| formula | system | theory | remark | result |
|---|---|---|---|---|
| amorphous Al2O3 surface with an OH density of 7.2 nm⁻² | reaction OH* + FC6H4NH2 → C6H5FN* + H2O, A = 1.11 nm², P = 10 Pa | transition-state theory on rev-vdW-DF2//r²SCAN+rVV10 | this method missed its lab check on sticking probabilities; one patch of a glass that a learned potential made; the slab has a lower form | log10 of the site-normalized net reaction rate in s⁻¹ at 150 °C, with competing channels neglected -4.4; log10 of the site-normalized net reaction rate in s⁻¹ at 250 °C, with competing channels neglected -3.7; log10 of the site-normalized net reaction rate in s⁻¹ at 350 °C, with competing channels neglected -3.4; log10 of the site-normalized net reaction rate in s⁻¹ at 450 °C, with competing channels neglected -3.2 |
| amorphous SiO2 surface with an OH density of 4.1 nm⁻² | reaction O-H* + Ti(NMe2)4 → O-Ti(NMe2)3* + HNMe2 (Ti(NMe2)4 = tetrakis(dimethylamido)titanium) at a full inhibitor layer of bis(dimethylamino)dimethylsilane (bound by SiMe2(NMe2)2 + H* → SiC4H12N* + C2H7N; 2.1 per nm²), A = 1.45 nm², P = 10 Pa | transition-state theory on rev-vdW-DF2//r²SCAN+rVV10 | not checked against measurements; an unconfirmed saddle; one patch of a glass that a learned potential made; the slab has a lower form; with estimated vibrations | log10 of the site-normalized net reaction rate in s⁻¹ at 150 °C, with competing channels neglected -4.7; log10 of the site-normalized net reaction rate in s⁻¹ at 250 °C, with competing channels neglected -4.5; log10 of the site-normalized net reaction rate in s⁻¹ at 350 °C, with competing channels neglected -4.4 |